* (1 0 1) CoLaSb2 surface (#129), thickness t = 11.9 Å: HSE (remark: doubtful) work function Φ 4.15 eV
* LiAg3Cl4 (I-42m): WC harmonic average of the effective mass of holes over crystal directions 1.354 m₀
* Bi3Ge2O10Sb (#1): r²SCAN mixing enthalpy with respect to Cmc21 Bi2GeO5 and Cmc21 Sb2GeO5 3.314 meV per atom
* NbSe2 (#194), N replacing Se (N_Se) (site 1 of 2), 12.5% N substitution: r2SCAN+D3(BJ) electronic density of states near the Fermi level (within about 0.4 eV) 0.485 states/eV per atom
* (10-10) Au2Cu3InSn6 surface (#164), thickness t = 11.2 Å: r2SCAN+SOC (remark: doubtful: it includes the strain energy of another functional's geometry) surface energy γ 0.59 J m⁻²
* (11-20) C4Si2TiW surface (#156), thickness t = 4.7 Å: r²SCAN average nearest-neighbour interatomic distance 1.869 Å, geometric slab thickness excluding atomic radii 3.400 Å, shortest nearest-neighbor distance 1.773 Å
* Ta11Nb (Cmmm), (010) surface, 7.0 Å film: r2SCAN+SOC (remark: doubtful: it includes the strain energy of another functional's geometry) surface energy γ 2.63 J m⁻²
* Ga2Mn2NiPd9 (#8), pair in the close arrangement: GGA-PBEsol (remark: doubtful) net spin magnetic moment per cell 16.48 μB, pair association energy (negative favors association) 0.031 eV
* Sc3Pd2Ga4 (P-6): HSE calculated energy gap 0.00 eV
* AsBa2BiCd (#36): HSE12 calculated largest energy gap near the Fermi level 0.647 eV, calculated energy gap between occupied and unoccupied states 0.647 eV
* H4Mg4PRa4Sb3 (#156): r2SCAN+rVV10 (remark: doubtful: it includes the strain energy of another functional's geometry) ΔHf -0.86 eV per atom
* BaIr2GaSn (P4/nmm): GGA-PBEsol elastic constant C33 152.0 GPa, elastic constant C44 38.24 GPa, Poisson's ratio (Voigt–Reuss–Hill average) 0.352, polycrystalline P-wave velocity 3.820 km/s, polycrystalline transverse sound velocity 1.827 km/s, Debye temperature from elastic constants 220.9 K
* Ga5PtSc3 (#189): MS-PBEl electronic density of states near the Fermi level (within about 0.4 eV) 0.255 states/eV per atom
* ordered Sc0.25In0.25Al0.5N (#12): GGA-PBEsol lowest zone-centre optic mode frequency (negative when imaginary) 163.8 cm-1
* ordered CrGaSe2.5S0.5 (#8): vdW-DF2 atomic volume 24.5 A^3/atom
* CoNi4 (#87): MACE-MPA-0 (machine-learned potential) Hill shear modulus 106.0 GPa, polycrystalline Young's modulus (Hill) 273.8 GPa, elastic constant C11 337.6 GPa, elastic constant C12 148.1 GPa, elastic constant C13 174.0 GPa, elastic constant C33 305.8 GPa